Calculated properties

We ran r2SCAN on hydrogen interstitial near the interface between orthorhombic HfO₂(100) and amorphous SiO₂ (6.1 Å from interface 2 on the orthorhombic HfO₂ side, q = +1: bonded to 1 O, q = -1: bonded to 2 Hf) (remark: one site in one model; shallow levels aren't counted; its depth differs with its charge) and found that its stable charge with the Fermi level at the VBM of orthorhombic HfO2 is 1 e and its stable charge with the Fermi level at the CBM of orthorhombic HfO2 is -1 e.